Relaxed structures from a DFT study of an adlayer of RuCp on Al/Ru-terminated RuAl(110)

They can include metastable forms and reference structures, such as a clean host or a free molecule. Learned potentials proposed many of the starting structures, and made any amorphous part.

A slab (Al56C40H40Ru64), relaxed in rev-vdW-DF2 with the first 56 atoms held:
200
Lattice="14.6617 0 0 -4.8872 12.0953 0 0 0 25" pbc="T T F"
Al 3.665 0 6
Al 10.996 0 6
Ru 1.222 0.864 6
Ru 8.553 0.864 6
Al 6.109 1.728 6
Al 13.44 1.728 6
Ru 3.665 2.592 6
Ru 10.996 2.592 6
Al 1.222 3.456 6
Al 8.553 3.456 6
Ru -1.222 4.32 6
Ru 6.109 4.32 6
Al 3.665 5.184 6
Al 10.996 5.184 6
Ru 1.222 6.048 6
Ru 8.553 6.048 6
Al -1.222 6.912 6
Al 6.109 6.912 6
Ru 3.665 7.776 6
Ru 10.996 7.776 6
Al 1.222 8.639 6
Al 8.553 8.639 6
Ru -1.222 9.503 6
Ru 6.109 9.503 6
Al -3.665 10.367 6
Al 3.665 10.367 6
Ru 1.222 11.231 6
Ru 8.553 11.231 6
Al 0 0 8.116
Al 7.331 0 8.116
Ru 4.887 0.864 8.116
Ru 12.218 0.864 8.116
Al 2.444 1.728 8.116
Al 9.774 1.728 8.116
Ru 0 2.592 8.116
Ru 7.331 2.592 8.116
Al 4.887 3.456 8.116
Al 12.218 3.456 8.116
Ru 2.444 4.32 8.116
Ru 9.774 4.32 8.116
Al 0 5.184 8.116
Al 7.331 5.184 8.116
Ru -2.444 6.048 8.116
Ru 4.887 6.048 8.116
Al 2.444 6.912 8.116
Al 9.774 6.912 8.116
Ru 0 7.776 8.116
Ru 7.331 7.776 8.116
Al -2.444 8.639 8.116
Al 4.887 8.639 8.116
Ru 2.444 9.503 8.116
Ru 9.774 9.503 8.116
Al 0 10.367 8.116
Al 7.331 10.367 8.116
Ru -2.444 11.231 8.116
Ru 4.887 11.231 8.116
Al -1.275 12.061 10.089
Ru 1.202 0.872 10.195
Al 6.14 1.744 10.189
Al 13.444 1.746 10.23
Al 1.23 3.459 10.193
Al 8.565 3.472 10.206
Ru -1.227 4.328 10.228
Al 3.627 5.16 10.199
Al 10.962 5.16 10.206
Ru 8.528 6.048 10.24
Ru 1.218 6.055 10.23
Al -1.221 6.899 10.22
Al 6.142 6.931 10.203
Ru 3.698 7.757 10.215
Ru 11.021 7.761 10.236
Al 8.566 8.64 10.215
Al 1.26 8.658 10.153
Ru -1.204 9.481 10.203
Ru 6.11 9.502 10.237
Al -3.666 10.357 10.206
Al 3.67 10.364 10.185
Ru 8.55 11.239 10.247
Ru 1.216 11.267 10.224
Al 6.102 12.087 10.23
Ru 8.544 0.856 10.259
Ru 3.701 2.586 10.257
Ru 10.994 2.576 10.254
Ru 6.075 4.315 10.299
Ru 4.792 0.78 12.17
Ru -2.368 11.317 12.238
Al 0.05 0.076 12.336
Al 2.394 1.798 12.269
Al 12.271 3.473 12.336
Al -0.018 5.19 12.31
Ru 4.894 6.058 12.325
Al 2.477 6.941 12.303
Al 9.753 6.928 12.258
Ru 0.06 7.802 12.313
Al -2.416 8.7 12.301
Ru 2.453 9.516 12.258
Al 0.023 10.326 12.28
Ru 12.24 0.857 12.431
Al 9.751 1.682 12.368
Ru 7.278 2.548 12.373
Ru 0.023 2.62 12.387
Ru 9.75 4.296 12.422
Ru 2.448 4.359 12.394
Al 7.315 5.16 12.381
Ru -2.452 6.066 12.399
Ru 7.275 7.731 12.436
Al 4.876 8.655 12.353
Ru 9.815 9.544 12.355
Al 7.303 10.335 12.351
Ru 4.896 11.218 12.376
Al 2.453 12.056 12.419
Al 4.843 3.476 12.523
H 10.671 8.936 13.788
H 9.009 4.864 13.935
Ru 5.826 1.556 14.134
Ru -1.34 7.255 14.222
Ru 11.019 2.597 14.274
Ru 8.628 11.189 14.268
Ru 3.536 5.773 14.426
Ru 6.065 6.562 14.482
H 1.515 7.812 14.461
C 10.103 9.77 14.478
C 9.695 4.145 14.623
Ru 6.154 12.086 14.564
Ru 13.337 1.6 14.659
H 0.625 5.291 14.711
H -3.096 11.462 14.677
H 1.138 3.29 14.763
H 3.531 10.53 14.849
H 3.004 1.212 14.96
H 8.248 2.473 14.97
C 1.966 7.035 15.079
C -3.904 10.877 15.132
H 11.232 5.604 15.244
C 1.486 5.689 15.223
H 8.55 8.429 15.179
H -1.993 9.885 15.195
H 7.401 4.226 15.342
H 5.842 9.218 15.285
C 3.982 1.221 15.431
C 0.38 2.898 15.435
C 9.101 3.04 15.352
H -1.24 4.454 15.399
H 8.91 6.51 15.356
C 9.166 9.269 15.436
C 4.365 10.892 15.45
H -0.282 11.172 15.378
C 10.615 4.762 15.534
C 4.824 0.105 15.643
C -1.727 8.925 15.607
C 5.582 10.193 15.696
H 4.276 3.398 15.77
C -0.864 3.507 15.779
C 7.134 5.186 15.751
C 7.913 6.394 15.763
C 4.684 2.394 15.857
H 10.954 7.867 15.86
H 0.485 9.139 15.888
H 8.578 0.829 16.045
C 3.001 7.233 16.047
C -2.63 7.86 15.961
C -0.416 8.542 16.003
C 9.329 0.057 16.098
H 1.333 1.005 16.083
C 0.48 1.664 16.124
C 6.04 0.575 16.227
H 3.541 8.163 16.203
C 2.236 5.062 16.252
C 5.946 1.988 16.396
C 7.149 7.379 16.435
C 5.932 5.436 16.462
C -1.851 6.824 16.529
C -4.211 10.801 16.541
C 6.402 11.024 16.525
H 1.969 12.031 16.547
C 13.107 2.606 16.645
H 2.113 4.05 16.625
C -0.498 7.249 16.564
H 7.411 8.403 16.647
C 9.487 3.17 16.73
H 5.206 4.683 16.717
C 9.479 9.831 16.721
C 10.584 0.146 16.768
C 13.933 1.454 16.843
H 6.694 2.634 16.846
C 10.397 4.221 16.833
C 3.137 6.019 16.773
C 5.925 6.806 16.833
H -2.209 5.882 16.928
H 7.371 10.771 16.934
H 0.315 6.676 16.991
H 12.143 2.78 17.103
H -3.761 11.399 17.33
H 10.927 0.976 17.375
H 5.167 7.346 17.388
H 13.697 0.599 17.469
H 9.135 2.553 17.555
H 3.793 5.839 17.616
H 9.042 9.545 17.679
H 10.879 4.554 17.754

A slab (Al56C40H40Ru64), relaxed in rev-vdW-DF2 with the first 56 atoms held:
200
Lattice="14.6617 0 0 -4.8872 12.0953 0 0 0 25" pbc="T T F"
Al 3.665 0 6
Al 10.996 0 6
Ru 1.222 0.864 6
Ru 8.553 0.864 6
Al 6.109 1.728 6
Al 13.44 1.728 6
Ru 3.665 2.592 6
Ru 10.996 2.592 6
Al 1.222 3.456 6
Al 8.553 3.456 6
Ru -1.222 4.32 6
Ru 6.109 4.32 6
Al 3.665 5.184 6
Al 10.996 5.184 6
Ru 1.222 6.048 6
Ru 8.553 6.048 6
Al -1.222 6.912 6
Al 6.109 6.912 6
Ru 3.665 7.776 6
Ru 10.996 7.776 6
Al 1.222 8.639 6
Al 8.553 8.639 6
Ru -1.222 9.503 6
Ru 6.109 9.503 6
Al -3.665 10.367 6
Al 3.665 10.367 6
Ru 1.222 11.231 6
Ru 8.553 11.231 6
Al 0 0 8.116
Al 7.331 0 8.116
Ru 4.887 0.864 8.116
Ru 12.218 0.864 8.116
Al 2.444 1.728 8.116
Al 9.774 1.728 8.116
Ru 0 2.592 8.116
Ru 7.331 2.592 8.116
Al 4.887 3.456 8.116
Al 12.218 3.456 8.116
Ru 2.444 4.32 8.116
Ru 9.774 4.32 8.116
Al 0 5.184 8.116
Al 7.331 5.184 8.116
Ru -2.444 6.048 8.116
Ru 4.887 6.048 8.116
Al 2.444 6.912 8.116
Al 9.774 6.912 8.116
Ru 0 7.776 8.116
Ru 7.331 7.776 8.116
Al -2.444 8.639 8.116
Al 4.887 8.639 8.116
Ru 2.444 9.503 8.116
Ru 9.774 9.503 8.116
Al 0 10.367 8.116
Al 7.331 10.367 8.116
Ru -2.444 11.231 8.116
Ru 4.887 11.231 8.116
Al 10.969 0.017 10.208
Ru 1.214 0.871 10.222
Al 6.088 1.708 10.173
Al 13.436 1.741 10.24
Ru 3.705 2.599 10.247
Ru 11.007 2.601 10.239
Al 1.257 3.462 10.161
Al 8.591 3.483 10.2
Al 3.626 5.163 10.188
Al 10.99 5.179 10.168
Ru 8.528 6.042 10.245
Al -1.221 6.888 10.239
Al 6.149 6.963 10.15
Ru 3.665 7.752 10.225
Ru 11.004 7.756 10.22
Al 1.23 8.641 10.168
Al 8.568 8.658 10.199
Ru -1.219 9.476 10.202
Ru 6.078 9.522 10.2
Al -3.672 10.356 10.196
Al 3.654 10.38 10.236
Ru 1.213 11.241 10.207
Ru 8.554 11.254 10.216
Al -1.25 12.081 10.168
Ru 8.531 0.882 10.264
Ru -1.204 4.318 10.252
Ru 1.209 6.053 10.264
Ru 6.117 4.31 10.397
Ru 5.005 6.021 12.232
Al 7.317 10.33 12.206
Al 0.017 0.063 12.331
Ru 4.87 0.862 12.293
Al 2.486 1.703 12.305
Al 9.775 1.757 12.314
Ru 0.113 2.644 12.349
Ru 7.282 2.598 12.326
Al 9.726 6.979 12.265
Al -2.422 8.565 12.251
Al 4.773 8.634 12.29
Ru 2.337 9.468 12.278
Al -0.05 10.377 12.265
Ru -2.461 11.196 12.295
Ru 12.225 0.833 12.407
Al 12.292 3.395 12.361
Ru 2.471 4.299 12.363
Ru 9.813 4.368 12.37
Al -0.02 5.212 12.398
Ru 12.15 5.976 12.398
Al 2.48 6.874 12.38
Ru 0.037 7.797 12.405
Ru 7.28 7.788 12.361
Ru 9.834 9.607 12.431
Ru 4.913 11.233 12.395
Al 2.441 12.041 12.365
Al 7.441 5.21 12.62
Al 4.858 3.443 12.658
H 4.481 12.082 14.09
C -3.659 9.989 14.212
Ru -1.338 7.122 14.291
C 10.128 8.804 14.341
H -2.554 9.866 14.256
Ru 8.409 11.162 14.272
Ru 6.296 1.522 14.367
Ru 13.727 1.701 14.356
Ru 8.568 2.985 14.409
Ru 3.85 5.685 14.358
Ru 6.105 6.907 14.403
H 10.554 7.796 14.423
Ru 6.09 9.307 14.378
H 11.178 1.792 14.591
C 4.958 11.2 14.649
H -1.118 11.988 14.632
H 11.059 4.507 14.705
H 0.547 4.061 14.911
H 3.209 9.815 14.858
H 1.081 5.988 14.952
C -4.251 11.012 15.119
C 4.572 0.297 15.248
C 10.461 2.371 15.171
C 4.192 10.114 15.225
H 1.206 10.754 15.224
C 10.454 3.801 15.271
C 9.091 9.182 15.316
H 11.776 0.051 15.398
C 6.188 11.289 15.422
H -3.675 11.895 15.38
C 0.051 3.301 15.491
C 2.014 5.832 15.483
H 8.156 6.475 15.467
H 2.267 3.605 15.627
H 12.673 4.146 15.582
C 0.92 11.751 15.551
H 3.835 2.355 15.709
H 8.363 8.473 15.674
C 4.609 1.604 15.813
C -1.333 3.321 15.808
C 2.626 4.594 15.838
H 2.73 7.946 15.755
H 1.632 1.747 15.9
H 6.663 4.314 15.928
C 2.895 6.884 15.901
H -1.276 9.738 15.877
C 0.603 2.085 15.987
C -1.328 8.662 16.027
C 9.45 10.375 15.987
C 9.476 1.864 16.08
H 0.816 8.098 16.136
C 9.463 4.161 16.213
C 7.311 6.443 16.177
C -0.22 7.796 16.179
C -2.516 7.894 16.239
H 9.295 0.817 16.279
H 11.142 8.29 16.308
C 4.907 9.577 16.335
C 6.578 0.538 16.373
C -0.727 6.478 16.41
C 6.129 10.283 16.448
C 5.835 1.743 16.542
C 13.027 2.131 16.548
C 3.862 4.874 16.471
H 9.227 5.17 16.529
C 4.033 6.286 16.52
C -2.149 6.553 16.466
C 6.804 5.15 16.609
H -0.142 5.592 16.626
C -0.441 1.383 16.653
C 8.852 2.972 16.707
H 11.83 5.738 16.689
H 7.528 0.293 16.832
H 4.555 4.14 16.85
H 12.065 1.864 16.976
H 4.874 6.797 16.98
H 4.592 8.769 16.986
H 9.095 10.69 16.968
H 6.122 2.599 17.141
H 14.336 0.445 17.181
H 6.887 10.111 17.205
C 7.368 7.254 17.395
H 8.085 2.94 17.47
H 7.783 8.252 17.484
C 6.547 5.197 17.962
C 6.905 6.501 18.451
H 6.112 4.407 18.576
H 6.834 6.83 19.487
